Simulation summary

At the HSE06 level, a C interstitial in beta-Si₃N₄ (spin state with total moment 1 μB for defect charge -1 and 0 μB for defect charge -2, metastable form of the defect at charge -1) (remark: such values missed their lab check) shows a Franck–Condon relaxation energy in charge state -1 after a vertical transition from charge state -2 of 1.40 eV, a S (q = -1, from the q = -2 geometry) of 37, an effective phonon frequency ħΩ for charge state -1 in the -1/-2 configuration coordinate diagram of 33 meV, a Franck–Condon relaxation energy in charge state -2 after a vertical transition from charge state -1 of 1.29 eV, a S (q = -2, from the q = -1 geometry) of 24 and an effective phonon frequency ħΩ for charge state -2 in the -1/-2 configuration coordinate diagram of 49 meV.
According to DD-r²SCAN, Al on Si's site next to a vacancy of Si in diamond cubic Si in Fd-3m (net spin 0 μB at charge +1 and 1 μB at charge 0) (remark: such values missed their lab check) has a Franck–Condon relaxation energy in charge state +1 after a vertical transition from charge state 0 of 0.06 eV, a S (q = +1, from the q = 0 geometry) of 7.0, an effective phonon frequency ħΩ for charge state +1 in the +1/0 configuration coordinate diagram of 9 meV, a Franck–Condon relaxation energy in charge state 0 after a vertical transition from charge state +1 of 0.10 eV, a S (q = 0, from the q = +1 geometry) of 11 and an effective phonon frequency ħΩ for charge state 0 in the +1/0 configuration coordinate diagram of 9 meV.
According to HSE06, a vacant La site in A-La₂O₃ (total spin moment of 1 μB in the -2 charge state and 0 μB in the -3 charge state) (remark: one charge is never the lowest (negative U); from an extrapolated curve; such values missed their lab check) has a Franck–Condon relaxation energy in charge state -2 after a vertical transition from charge state -3 of 1.18 eV and a S (q = -2, from the q = -3 geometry) of 45.
According to r2SCAN, a Co interstitial in alpha-Al₂O₃ in R3̄c, No. 167 (total spin moment of 1 μB in the 0 charge state and 0 μB in the -1 charge state) (remark: one charge is never the lowest (negative U); a lower electronic state was found; such values missed their lab check) has a Franck–Condon relaxation energy in charge state 0 after a vertical transition from charge state -1 of 1.80 eV, a S (q = 0, from the q = -1 geometry) of 50, an effective phonon frequency ħΩ for charge state 0 in the 0/-1 configuration coordinate diagram of 30 meV, a Franck–Condon relaxation energy in charge state -1 after a vertical transition from charge state 0 of 1.98 eV, a S (q = -1, from the q = 0 geometry) of 51 and an effective phonon frequency ħΩ for charge state -1 in the 0/-1 configuration coordinate diagram of 33 meV.
According to r2SCAN, Rh substituting for Ga in wurtzite GaN (total spin moment of 0 μB in the +2 charge state and 1 μB in the +1 charge state) (remark: such values missed their lab check) has a Franck–Condon relaxation energy in charge state +2 after a vertical transition from charge state +1 of 0.50 eV, a S (q = +2, from the q = +1 geometry) of 11, an effective phonon frequency ħΩ for charge state +2 in the +2/+1 configuration coordinate diagram of 37 meV, a Franck–Condon relaxation energy in charge state +1 after a vertical transition from charge state +2 of 0.55 eV, a S (q = +1, from the q = +2 geometry) of 12 and an effective phonon frequency ħΩ for charge state +1 in the +2/+1 configuration coordinate diagram of 39 meV.
According to HSE06, As on O's site in α-quartz SiO2 in P3221 (net spin 1 μB at charge +2 and 0 μB at charge +1, in a metastable form at charge +2) (remark: the spin is unsure; a lower state was found; such values missed their lab check) has a Franck–Condon relaxation energy in charge state +2 after a vertical transition from charge state +1 of 1.38 eV, a S (q = +2, from the q = +1 geometry) of 57, an effective phonon frequency ħΩ for charge state +2 in the +2/+1 configuration coordinate diagram of 19 meV, a Franck–Condon relaxation energy in charge state +1 after a vertical transition from charge state +2 of 1.66 eV, a S (q = +1, from the q = +2 geometry) of 92 and an effective phonon frequency ħΩ for charge state +1 in the +2/+1 configuration coordinate diagram of 15 meV.
According to HISS, interstitial O in monoclinic HfO2 in P21/c (net spin 1 μB at charge -1 and 0 μB at charge -2) (remark: one charge is never the lowest (negative U); such values missed their lab check) has a Franck–Condon relaxation energy in charge state -1 after a vertical transition from charge state -2 of 1.73 eV, a S (q = -1, from the q = -2 geometry) of 59, an effective phonon frequency ħΩ for charge state -1 in the -1/-2 configuration coordinate diagram of 26 meV, a Franck–Condon relaxation energy in charge state -2 after a vertical transition from charge state -1 of 2.04 eV, a S (q = -2, from the q = -1 geometry) of 66 and an effective phonon frequency ħΩ for charge state -2 in the -1/-2 configuration coordinate diagram of 28 meV.
According to r2SCAN, interstitial Ir in zinc-blende GaAs in F-43m (net spin 1 μB at charge 0 and 0 μB at charge -1) (remark: such values missed their lab check) has a Franck–Condon relaxation energy in charge state 0 after a vertical transition from charge state -1 of 0.17 eV, a S (q = 0, from the q = -1 geometry) of 17, an effective phonon frequency ħΩ for charge state 0 in the 0/-1 configuration coordinate diagram of 9 meV, a Franck–Condon relaxation energy in charge state -1 after a vertical transition from charge state 0 of 0.27 eV, a S (q = -1, from the q = 0 geometry) of 25 and an effective phonon frequency ħΩ for charge state -1 in the 0/-1 configuration coordinate diagram of 11 meV.
According to r2SCAN, a N interstitial in ZnGaInO₄ in P2/m, No. 10 (no cation disorder, net spin moment 1 μB in charge state +2 and 2 μB in charge state +1, charge state +2 being a metastable configuration) (remark: one charge is never the lowest (negative U); one charge would lose its carrier to a band; from an extrapolated curve; such values missed their lab check) has a Franck–Condon relaxation energy in charge state +2 after a vertical transition from charge state +1 of 1.19 eV and a S (q = +2, from the q = +1 geometry) of 39.
At the DD-r²SCAN level, a vacant Ga site in β-Ga₂O₃ in C2/m, No. 12 (Ga site with O coordination number 4 and average bond distance 1.84 Å, supercell moment 2 μB for charge -1, 1 μB for charge -2, metastable atomic arrangement for charge -1) (remark: one charge is never the lowest (negative U); such values missed their lab check) shows a Franck–Condon relaxation energy in charge state -1 after a vertical transition from charge state -2 of 1.35 eV, a S (q = -1, from the q = -2 geometry) of 33, an effective phonon frequency ħΩ for charge state -1 in the -1/-2 configuration coordinate diagram of 36 meV, a Franck–Condon relaxation energy in charge state -2 after a vertical transition from charge state -1 of 1.47 eV, a S (q = -2, from the q = -1 geometry) of 33 and an effective phonon frequency ħΩ for charge state -2 in the -1/-2 configuration coordinate diagram of 41 meV.
At the HISS level, Rh substituting for Zr in baddeleyite (ZrO₂) (total spin moment of 2 μB in the +1 charge state and 1 μB in the 0 charge state) (remark: such values missed their lab check) shows a Franck–Condon relaxation energy in charge state +1 after a vertical transition from charge state 0 of 0.90 eV, a S (q = +1, from the q = 0 geometry) of 21, an effective phonon frequency ħΩ for charge state +1 in the +1/0 configuration coordinate diagram of 35 meV, a Franck–Condon relaxation energy in charge state 0 after a vertical transition from charge state +1 of 1.02 eV, a S (q = 0, from the q = +1 geometry) of 24 and an effective phonon frequency ħΩ for charge state 0 in the +1/0 configuration coordinate diagram of 37 meV.
According to HISS, the complex formed by Ga substituting for Si and a vacant Si site in zinc-blende SiGe in F4̄3m, No. 216 (ordered-alloy cell, N↑ − N↓ equivalent to 0 μB with defect charge +1 and 1 μB with defect charge 0) (remark: the same atoms are lower as another defect; such values missed their lab check) has a Franck–Condon relaxation energy in charge state +1 after a vertical transition from charge state 0 of 0.11 eV, a S (q = +1, from the q = 0 geometry) of 8.8, an effective phonon frequency ħΩ for charge state +1 in the +1/0 configuration coordinate diagram of 12 meV, a Franck–Condon relaxation energy in charge state 0 after a vertical transition from charge state +1 of 0.13 eV, a S (q = 0, from the q = +1 geometry) of 9.9 and an effective phonon frequency ħΩ for charge state 0 in the +1/0 configuration coordinate diagram of 13 meV.